Relaxed structures from a DFT study of interstitial C at the Si core of the 90° Shockley partial in SiC (F-43m)

They can include metastable forms and reference structures, such as a clean host or a free molecule. Learned potentials proposed many of the starting structures, and made any amorphous part.

The defect in the dipole's cell (C289Si288, charge +1, net moment 1 μB), relaxed in r2SCAN:
577
Lattice="15.0888 -15.1411 0.0158 16.9147 15.1411 -0.0209 0 0 12.3218" pbc="T T T"
C 12.053 -10.42 0.012
Si 13.834 -9.782 0.009
Si 19.136 -9.727 0.011
C 8.446 -7.883 0.022
C 13.825 -7.887 0.011
C 19.134 -7.859 0.012
Si 10.247 -7.252 0.019
Si 15.608 -7.254 0.009
Si 20.904 -7.248 0.019
C 15.648 -5.365 0.008
C 20.929 -5.377 0.016
C 10.282 -5.34 0.026
Si 22.702 -4.785 0.027
Si 6.646 -4.653 0.021
Si 12.1 -4.728 0.016
Si 17.435 -4.731 0.006
C 22.756 -2.9 0.025
C 27.848 -2.922 0.005
C 12.202 -2.835 0.015
C 6.636 -2.704 0.019
Si 14.038 -2.207 0.007
C 14.269 -0.322 0.001
Si 10.726 0.357 0.045
C 10.954 2.232 0.006
C 16.261 2.208 -0.001
C 27.265 2.154 0.002
Si 12.752 2.842 0.006
Si 18.07 2.844 -0.006
Si 7.564 2.904 0.005
C 12.829 4.721 0.009
C 18.149 4.736 0.001
C 23.547 4.684 0.028
C 7.573 4.769 0.003
Si 25.351 5.328 0.006
Si 9.337 5.373 0.007
Si 14.606 5.355 0.004
Si 19.95 5.361 0.004
C 9.338 7.23 0.008
C 14.626 7.238 0.007
C 19.976 7.265 0.001
Si 11.102 7.844 0.025
Si 16.396 7.88 0
Si 21.77 7.904 0.007
C 11.083 9.707 0.05
C 16.366 9.769 -0.007
C 21.764 9.824 -0.004
Si 12.829 10.349 0.005
Si 18.132 10.408 -0.011
Si 8.552 -2.167 0.092
Si 23.541 2.756 0.063
Si 24.526 -2.325 0.17
C 8.865 -0.287 0.374
C 25.058 -0.501 0.604
C 26.591 -0.497 1.312
C 13.049 -12.939 1.54
Si 14.807 -12.297 1.54
C 14.735 -10.408 1.547
C 20.019 -10.35 1.544
Si 16.499 -9.767 1.547
C 16.49 -7.882 1.549
C 18.293 -5.363 1.548
Si 14.78 -4.735 1.55
C 20.151 -2.865 1.541
C 3.839 -2.813 1.54
C 14.891 -2.845 1.546
Si 16.704 -2.204 1.537
Si 5.62 -2.123 1.536
C 22.17 -0.38 1.487
C 5.189 -0.262 1.454
C 11.617 -0.31 1.541
C 16.945 -0.319 1.512
Si 3.414 0.345 1.494
Si 13.438 0.321 1.536
Si 18.764 0.313 1.492
Si 30.173 0.308 1.5
C 3.242 2.237 1.517
C 13.608 2.205 1.541
C 18.956 2.202 1.525
Si 26.266 2.724 1.549
Si 15.403 2.842 1.537
Si 20.791 2.807 1.531
Si 4.957 2.932 1.519
C 15.481 4.729 1.542
C 20.844 4.713 1.542
C 26.242 4.663 1.54
Si 6.693 5.397 1.541
Si 17.267 5.366 1.54
C 17.29 7.257 1.54
Si 13.744 7.864 1.549
Si 19.073 7.893 1.539
C 13.716 9.742 1.548
C 19.05 9.789 1.531
Si 15.466 10.391 1.534
Si 20.831 10.436 1.532
C 15.377 12.278 1.517
Si 17.115 12.929 1.512
C 16.894 14.821 1.497
Si 11.131 -9.812 1.555
C 11.134 -7.897 1.561
C 21.776 -7.886 1.555
Si 12.933 -7.264 1.554
Si 23.546 -7.294 1.558
Si 7.549 -7.235 1.564
Si 18.258 -7.242 1.551
C 12.976 -5.364 1.557
C 23.544 -5.447 1.563
C 7.568 -5.3 1.559
Si 25.294 -4.84 1.627
Si 9.396 -4.71 1.58
Si 20.068 -4.747 1.552
C 9.478 -2.817 1.608
Si 21.927 -2.27 1.554
Si 26.968 -2.333 1.552
Si 11.344 -2.195 1.562
C 8.41 2.313 1.588
Si 10.164 2.892 1.564
C 10.205 4.756 1.553
Si 22.653 5.33 1.567
Si 11.973 5.36 1.553
C 11.984 7.227 1.56
C 22.671 7.257 1.55
C 25.266 -2.997 1.714
C 24.381 2.107 1.654
Si 23.919 0.232 1.866
Si 8.249 0.492 1.987
Si 6.051 0.492 2.909
C 29.279 -0.34 3
Si 21.34 0.271 3.017
Si 27.4 0.261 2.957
Si 14.469 12.914 3.049
C 15.71 -12.926 3.078
Si 17.453 -12.279 3.077
C 12.049 -10.429 3.091
C 17.389 -10.397 3.085
Si 13.831 -9.787 3.087
Si 19.139 -9.747 3.089
C 8.446 -7.889 3.103
C 13.825 -7.892 3.092
C 19.128 -7.879 3.091
Si 10.247 -7.255 3.109
Si 15.607 -7.256 3.089
Si 20.893 -7.267 3.092
C 15.65 -5.366 3.089
C 20.905 -5.412 3.091
C 10.28 -5.34 3.124
Si 22.672 -4.844 3.095
Si 12.099 -4.727 3.103
Si 17.434 -4.73 3.087
Si 6.666 -4.639 3.094
C 22.678 -3.019 3.09
C 27.852 -2.906 3.099
C 12.199 -2.83 3.106
C 17.539 -2.844 3.081
C 6.67 -2.663 3.085
Si 2.881 -2.195 3.07
Si 14.046 -2.201 3.089
Si 19.329 -2.218 3.078
C 2.629 -0.304 3.051
C 14.307 -0.316 3.061
C 19.545 -0.331 3.054
Si 0.821 0.324 3.054
Si 10.907 0.334 3.122
Si 16.109 0.322 3.058
C 11.01 2.23 3.102
C 16.276 2.211 3.07
C 21.654 2.159 3.094
C 27.24 2.16 3.061
C 5.827 2.34 3.057
Si 18.081 2.843 3.069
Si 29.028 2.813 3.056
Si 12.785 2.851 3.091
Si 7.568 2.958 3.112
C 12.842 4.73 3.092
C 18.155 4.737 3.076
C 23.544 4.682 3.128
C 7.574 4.806 3.099
Si 25.351 5.322 3.088
Si 9.339 5.401 3.086
Si 14.616 5.361 3.085
Si 19.955 5.36 3.081
C 14.63 7.242 3.086
C 9.337 7.251 3.088
C 19.979 7.268 3.079
Si 11.108 7.845 3.105
Si 16.398 7.882 3.08
Si 21.775 7.907 3.085
C 11.094 9.697 3.13
C 16.367 9.77 3.074
C 21.774 9.835 3.074
Si 12.83 10.355 3.093
Si 18.132 10.408 3.068
C 18.038 12.298 3.053
Si 8.633 -2.127 3.161
Si 23.529 2.756 3.184
Si 24.36 -2.348 3.267
C 9.153 -0.294 3.36
C 23.845 -0.514 3.729
C 22.304 -0.5 4.403
C 26.734 -0.383 4.542
C 5.339 -0.254 4.518
C 13.034 -12.943 4.615
Si 14.801 -12.301 4.616
C 14.73 -10.411 4.626
C 20.026 -10.36 4.632
Si 11.15 -9.794 4.636
Si 16.496 -9.77 4.624
C 11.147 -7.891 4.642
C 16.487 -7.885 4.628
C 21.774 -7.867 4.638
Si 12.94 -7.26 4.635
Si 23.547 -7.279 4.645
Si 7.548 -7.238 4.642
Si 18.254 -7.244 4.627
C 12.983 -5.363 4.637
C 18.288 -5.368 4.628
C 23.547 -5.427 4.649
C 7.56 -5.302 4.641
Si 20.062 -4.759 4.627
Si 14.783 -4.733 4.631
C 20.138 -2.887 4.622
C 3.836 -2.812 4.611
C 14.896 -2.841 4.627
Si 21.91 -2.326 4.612
Si 26.963 -2.274 4.629
Si 16.705 -2.201 4.622
Si 5.619 -2.145 4.596
C 11.775 -0.305 4.622
C 16.93 -0.314 4.612
Si 13.523 0.326 4.62
Si 18.738 0.319 4.599
Si 30.15 0.306 4.557
Si 3.485 0.351 4.567
C 3.257 2.234 4.599
C 13.649 2.217 4.624
C 18.942 2.208 4.614
Si 20.771 2.821 4.619
Si 26.336 2.802 4.635
Si 4.974 2.911 4.604
Si 15.429 2.85 4.617
Si 10.205 2.953 4.629
C 15.495 4.737 4.622
C 20.837 4.722 4.626
C 26.278 4.707 4.623
C 10.218 4.796 4.622
Si 22.646 5.34 4.649
Si 6.688 5.42 4.624
Si 11.99 5.382 4.632
Si 17.276 5.369 4.619
C 11.991 7.242 4.643
C 17.293 7.26 4.619
C 22.666 7.26 4.631
Si 13.752 7.87 4.628
Si 19.075 7.891 4.618
C 13.722 9.742 4.627
C 19.049 9.789 4.609
Si 15.468 10.397 4.612
Si 20.828 10.43 4.61
C 15.377 12.285 4.595
Si 17.116 12.932 4.589
C 16.886 14.822 4.56
Si 25.304 -4.826 4.685
Si 9.384 -4.69 4.673
C 25.281 -2.975 4.739
C 9.433 -2.76 4.727
Si 11.36 -2.167 4.662
C 24.554 2.14 4.74
C 8.45 2.32 4.664
Si 24.988 0.258 4.951
Si 8.833 0.518 4.997
Si 21.511 0.262 6.047
Si 17.448 -12.278 6.149
Si 2.889 -2.192 6.15
C 2.651 -0.302 6.113
C 19.63 -0.334 6.101
C 29.361 -0.342 6.113
Si 0.82 0.324 6.12
Si 27.566 0.26 6.075
Si 6.033 0.385 6.106
Si 10.946 0.506 6.07
C 21.685 2.16 6.137
C 5.862 2.274 6.141
Si 29.04 2.823 6.15
Si 18.136 10.412 6.149
C 18.044 12.304 6.134
Si 14.476 12.906 6.136
C 15.706 -12.926 6.152
C 12.054 -10.423 6.174
C 17.389 -10.393 6.16
Si 13.834 -9.783 6.17
Si 19.136 -9.728 6.158
C 8.445 -7.885 6.184
C 13.827 -7.89 6.174
C 19.133 -7.858 6.165
Si 10.248 -7.258 6.182
Si 15.609 -7.254 6.17
Si 20.901 -7.237 6.172
C 15.651 -5.364 6.171
C 20.927 -5.369 6.173
C 10.286 -5.349 6.189
Si 22.703 -4.781 6.187
Si 6.606 -4.702 6.175
Si 12.104 -4.73 6.179
Si 17.436 -4.728 6.168
C 22.756 -2.897 6.186
C 27.851 -2.918 6.165
C 6.532 -2.806 6.166
C 12.215 -2.837 6.18
C 17.544 -2.84 6.163
Si 8.334 -2.179 6.21
Si 14.052 -2.202 6.171
Si 19.341 -2.216 6.155
C 14.316 -0.318 6.168
Si 16.104 0.324 6.158
C 16.278 2.213 6.161
C 27.265 2.154 6.163
C 11.077 2.354 6.165
Si 18.079 2.846 6.156
Si 23.54 2.755 6.225
Si 12.833 2.903 6.165
Si 7.567 2.967 6.154
C 18.152 4.736 6.162
C 23.546 4.682 6.19
C 7.569 4.81 6.164
C 12.868 4.767 6.169
Si 25.35 5.326 6.167
Si 9.34 5.399 6.165
Si 14.632 5.381 6.164
Si 19.949 5.357 6.165
C 9.339 7.248 6.169
C 14.639 7.257 6.168
C 19.968 7.256 6.162
Si 11.106 7.855 6.185
Si 16.405 7.89 6.16
Si 21.758 7.887 6.168
C 11.085 9.715 6.21
C 16.371 9.777 6.154
C 21.737 9.792 6.157
Si 12.832 10.355 6.166
Si 24.526 -2.323 6.331
C 7.78 -0.309 6.263
C 25.058 -0.5 6.765
C 26.591 -0.495 7.472
C 22.17 -0.379 7.65
C 16.9 14.823 7.644
C 13.05 -12.94 7.699
Si 14.808 -12.297 7.698
C 14.736 -10.408 7.706
C 20.016 -10.341 7.689
Si 11.131 -9.813 7.717
Si 16.5 -9.767 7.703
C 11.136 -7.899 7.722
C 16.491 -7.882 7.708
C 21.77 -7.859 7.71
Si 12.935 -7.264 7.716
Si 23.546 -7.284 7.72
Si 7.546 -7.237 7.726
Si 18.259 -7.241 7.708
C 12.978 -5.364 7.718
C 18.295 -5.362 7.708
C 23.545 -5.44 7.725
C 7.555 -5.301 7.716
Si 9.378 -4.688 7.707
Si 14.782 -4.734 7.713
Si 20.069 -4.745 7.713
C 20.152 -2.863 7.704
C 3.828 -2.812 7.708
C 9.419 -2.763 7.688
C 14.893 -2.843 7.712
Si 21.927 -2.269 7.716
Si 26.969 -2.331 7.713
Si 11.322 -2.165 7.682
Si 16.706 -2.204 7.703
Si 5.601 -2.139 7.708
C 11.63 -0.278 7.652
C 16.941 -0.318 7.69
C 5.245 -0.248 7.665
Si 13.456 0.334 7.681
Si 18.762 0.314 7.662
Si 30.176 0.309 7.654
Si 3.433 0.354 7.67
C 3.241 2.241 7.673
C 13.636 2.219 7.704
C 18.955 2.202 7.691
C 8.419 2.344 7.7
Si 26.266 2.724 7.711
Si 15.421 2.849 7.702
Si 20.791 2.806 7.695
Si 4.948 2.941 7.656
Si 10.205 2.926 7.705
C 15.491 4.735 7.705
C 20.843 4.712 7.704
C 26.242 4.663 7.702
C 10.209 4.778 7.71
Si 22.652 5.328 7.729
Si 6.678 5.438 7.686
Si 11.986 5.376 7.71
Si 17.273 5.369 7.702
C 11.987 7.238 7.721
C 17.292 7.26 7.702
C 22.668 7.253 7.712
Si 13.75 7.871 7.709
Si 19.073 7.892 7.7
C 13.718 9.747 7.709
C 19.046 9.789 7.694
Si 15.469 10.395 7.695
Si 20.825 10.431 7.694
C 15.38 12.281 7.679
Si 17.119 12.931 7.672
Si 25.296 -4.836 7.789
Si 8.322 0.527 7.774
C 24.38 2.107 7.816
C 25.267 -2.994 7.876
Si 23.92 0.232 8.028
Si 27.401 0.261 9.116
C 15.704 -12.925 9.236
Si 17.444 -12.273 9.235
C 17.387 -10.393 9.243
Si 13.832 -9.786 9.248
Si 19.136 -9.738 9.243
C 19.128 -7.873 9.248
Si 15.609 -7.256 9.25
Si 17.435 -4.732 9.249
C 12.176 -2.812 9.243
C 17.54 -2.846 9.244
C 6.662 -2.648 9.246
Si 2.876 -2.19 9.239
Si 14.028 -2.199 9.244
Si 19.329 -2.22 9.242
C 2.604 -0.299 9.202
C 9.156 -0.307 9.15
C 14.25 -0.312 9.243
C 19.545 -0.332 9.22
C 29.279 -0.339 9.156
Si 0.806 0.325 9.207
Si 16.083 0.323 9.233
Si 21.34 0.271 9.181
Si 10.885 0.352 9.231
Si 5.936 0.564 9.2
C 11.006 2.231 9.238
C 16.268 2.21 9.242
C 27.241 2.16 9.222
C 5.786 2.407 9.21
Si 18.077 2.841 9.236
Si 29.029 2.814 9.216
Si 12.784 2.853 9.243
Si 7.53 3.039 9.213
C 12.839 4.73 9.249
C 18.153 4.736 9.241
C 7.56 4.856 9.227
Si 9.34 5.407 9.247
Si 14.614 5.361 9.245
Si 19.953 5.36 9.244
C 14.629 7.241 9.247
C 19.979 7.268 9.241
Si 16.398 7.882 9.242
Si 21.774 7.908 9.247
C 16.366 9.77 9.236
C 21.771 9.837 9.236
Si 18.131 10.409 9.232
C 18.036 12.298 9.219
Si 14.469 12.914 9.21
C 12.05 -10.428 9.252
C 8.445 -7.885 9.264
C 13.826 -7.892 9.253
Si 20.892 -7.262 9.256
Si 10.243 -7.245 9.259
C 15.651 -5.367 9.251
C 20.905 -5.409 9.255
C 10.27 -5.32 9.26
Si 22.672 -4.842 9.259
Si 12.092 -4.715 9.252
Si 6.66 -4.637 9.256
C 22.679 -3.017 9.252
C 27.853 -2.906 9.26
Si 8.612 -2.14 9.265
C 21.654 2.159 9.258
Si 23.53 2.757 9.346
C 23.544 4.683 9.291
Si 25.351 5.325 9.25
C 9.339 7.255 9.251
Si 11.109 7.847 9.268
C 11.094 9.697 9.292
Si 12.831 10.356 9.255
Si 24.361 -2.347 9.429
C 23.846 -0.514 9.891
Si 8.07 0.609 10.268
C 22.307 -0.5 10.565
C 26.735 -0.383 10.703
C 5.186 -0.232 10.716
Si 30.143 0.306 10.717
Si 3.401 0.357 10.743
C 8.394 2.366 10.712
C 16.871 14.822 10.716
C 13.032 -12.942 10.776
Si 14.798 -12.3 10.778
C 14.731 -10.411 10.787
C 20.015 -10.334 10.794
Si 11.15 -9.789 10.794
Si 16.497 -9.769 10.786
C 11.144 -7.882 10.797
C 16.488 -7.885 10.79
C 21.775 -7.87 10.803
Si 12.938 -7.254 10.792
Si 23.548 -7.283 10.81
Si 7.548 -7.23 10.804
Si 18.256 -7.246 10.79
C 12.976 -5.356 10.791
C 18.29 -5.371 10.79
C 23.547 -5.43 10.811
C 7.564 -5.288 10.801
Si 20.063 -4.761 10.792
Si 25.304 -4.828 10.847
Si 9.386 -4.684 10.814
Si 14.779 -4.732 10.789
C 20.14 -2.89 10.785
C 3.847 -2.804 10.781
C 9.452 -2.757 10.837
C 14.884 -2.841 10.783
Si 21.91 -2.327 10.774
Si 26.963 -2.275 10.79
Si 11.333 -2.178 10.806
Si 16.697 -2.205 10.781
Si 5.632 -2.102 10.778
C 11.589 -0.297 10.818
C 16.915 -0.318 10.774
Si 13.421 0.325 10.8
Si 18.731 0.317 10.761
C 3.233 2.245 10.761
C 13.607 2.207 10.79
C 18.939 2.207 10.778
Si 15.403 2.842 10.783
Si 20.77 2.821 10.782
Si 26.337 2.804 10.796
Si 10.165 2.897 10.767
Si 4.939 2.953 10.77
C 15.481 4.729 10.785
C 20.836 4.724 10.788
C 26.279 4.708 10.784
C 10.204 4.758 10.781
Si 22.646 5.343 10.811
Si 6.687 5.417 10.792
Si 11.973 5.361 10.792
Si 17.268 5.365 10.782
C 11.984 7.226 10.803
C 17.291 7.257 10.781
C 22.669 7.266 10.792
Si 13.745 7.86 10.79
Si 19.075 7.893 10.781
C 13.718 9.735 10.789
C 19.052 9.791 10.773
Si 15.464 10.392 10.775
Si 20.834 10.441 10.775
C 15.372 12.281 10.757
Si 17.11 12.93 10.751
C 25.281 -2.977 10.901
C 24.555 2.141 10.901
Si 24.989 0.258 11.112
C 7.679 -0.043 11.876
Si 21.512 0.262 12.206
Si 27.566 0.26 12.238
C 15.698 -12.926 12.317
Si 17.441 -12.274 12.32
C 17.387 -10.39 12.327
C 17.541 -2.843 12.32
Si 2.881 -2.19 12.313
Si 19.339 -2.218 12.314
C 2.589 -0.303 12.282
C 19.631 -0.335 12.258
C 29.361 -0.343 12.277
Si 0.791 0.323 12.287
Si 16.078 0.32 12.313
Si 5.944 0.454 12.252
C 21.686 2.16 12.297
C 5.817 2.317 12.297
Si 29.04 2.825 12.311
C 18.038 12.298 12.295
Si 14.473 12.903 12.298
